{"compound": "isolated Sn atom on 2×1-reconstructed Si(100) with each dimer atom capped by one Cl", "method": "transition-state theory on PBEsol with r2SCAN+rVV10's prefactor", "remark": "the same calculation in r2SCAN+rVV10 missed its lab check on barriers; the adatom is metastable, as it's lower once it enters or rearranges the surface", "hopping rate per path in the easiest direction at 25 °C [s⁻¹]": 6.6e-05, "hopping rate per path in the easiest direction at 100 °C [s⁻¹]": 0.13, "hopping rate per path in the easiest direction at 250 °C [s⁻¹]": 700, "hopping rate per path in the easiest direction at 400 °C [s⁻¹]": 84000}
{"compound": "a single Ag adatom on Al(111) under 3% of biaxial tension", "method": "transition-state theory on PBEsol with r2SCAN+rVV10's prefactor", "remark": "not checked against measurements; only a scale, as the barrier is under 3 kT", "hopping rate per path in the easiest direction at 25 °C [s⁻¹]": 2.4e+11, "hopping rate per path in the easiest direction at 100 °C [s⁻¹]": 3.5e+11, "hopping rate per path in the easiest direction at 250 °C [s⁻¹]": 5.4e+11, "hopping rate per path in the easiest direction at 400 °C [s⁻¹]": 6.8e+11}
{"compound": "single Cr atom adsorbed on Rh(111)", "method": "transition-state theory on RPBE with PBEsol's prefactor", "remark": "the same calculation in r2SCAN+rVV10 missed its lab check on barriers; functionals disagree on its spin", "hopping rate per path in the easiest direction at 25 °C [s⁻¹]": 3.2e+10, "hopping rate per path in the easiest direction at 100 °C [s⁻¹]": 7.7e+10}
{"compound": "single Ni atom adsorbed on Pt(111)", "method": "transition-state theory on r2SCAN+rVV10", "remark": "this method missed its lab check on barriers", "hopping rate per path in the easiest direction at 25 °C [s⁻¹]": 2e+08, "hopping rate per path in the easiest direction at 100 °C [s⁻¹]": 1.4e+09, "hopping rate per path in the easiest direction at 250 °C [s⁻¹]": 1.3e+10, "hopping rate per path in the easiest direction at 400 °C [s⁻¹]": 4.3e+10}
{"compound": "single adatom of Cu on Ru(0001) with one quarter of its top-layer sites taken by Ge", "method": "transition-state theory on r2SCAN+rVV10 with PBEsol's prefactor", "remark": "not checked against measurements; the slab's magnetism may be an artefact; the added element's arrangement is assumed", "hopping rate per path in the easiest direction at 25 °C [s⁻¹]": 7.3e+06, "hopping rate per path in the easiest direction at 100 °C [s⁻¹]": 8.7e+07}
{"compound": "Ag/Ta(110) (single adatom, 1.5% biaxial compression)", "method": "transition-state theory on r2SCAN+rVV10", "remark": "not checked against measurements", "hopping rate per path in the easiest direction at 25 °C [s⁻¹]": 2.6e+07, "hopping rate per path in the easiest direction at 100 °C [s⁻¹]": 2.2e+08, "hopping rate per path in the easiest direction at 250 °C [s⁻¹]": 2.5e+09, "hopping rate per path in the easiest direction at 400 °C [s⁻¹]": 9.6e+09}